Calculated properties

Task: estimate the PBEsol result for Ga2PAs (P-4m2).
Answer: polycrystalline transverse sound velocity 3.172 km s⁻¹ and Debye temperature derived from elastic moduli 377.7 K